| crystal | space group | system | theory | remark | result |
|---|---|---|---|---|---|
| CuCd3Zn4O8 | No. 8 | - | PBEsol | - | volume per atom 13.1 A^3/atom |
| perovskite CsCdF3 | - | - | PBE+SOC | - | formation energy per atom -2.70 eV atom⁻¹ |
| In2SeS | - | sheet | PBEsol | doubtful | ionization potential (IP) 6.31 eV |
| Sc4Se3Te3 | No. 12 | - | LDA | doubtful: the gap is so narrow that the bands may be inverted | conduction-band effective mass 0.24 m0 |
| Fe2CoCu | No. 10 | under biaxial strain of +2.4% in the (001) plane | PBEsol | - | average DOS within approximately ±0.2 eV of the Fermi level 0.935 states/eV per atom; average Fermi velocity 2.807 10⁵ m/s; degree of spin polarisation around E_F -58.99 %; max. atomic spin moment m_s 2.577 Bohr magnetons |
| ZrW2S6 | P-3m1 | - | PBE+rVV10L | - | average DOS within approximately ±0.2 eV of the Fermi level 0.329 states/eV per atom |
| TaZr2GeO8 | No. 115 | - | MACE-MPA-0 (machine-learned potential) | - | lowest Γ-point phonon frequency excluding acoustic modes (imaginary reported as negative) -108.2 cm^-1 |
| WMoSe2Te2 | P3m1 | +1% biaxial strain in the (0001) plane | rev-vdW-DF2 | - | calculated bandgap 0.48 eV |
| CdHgTe2 | No. 115 | - | PBEsol | - | shear modulus (VRH average) 13.96 GPa; Hill-averaged Young's modulus 37.66 GPa; C11 64.54 GPa; C12 24.61 GPa; C13 36.15 GPa; C33 52.26 GPa |
| Ba3WO6 | No. 148 | under biaxial strain of +1.6% in the (0001) plane | PBE0@PBE | - | calculated bandgap 5.38 eV |
| C15 TaV2 | No. 227 | - | vdW-DF-cx | doubtful: it includes the strain energy of another functional's geometry | formation energy per atom -0.09 eV atom⁻¹ |
| CuSbSeTe | No. 156 | - | PBE | - | lowest Γ-point phonon frequency excluding acoustic modes (imaginary reported as negative) 14.01 cm^-1 |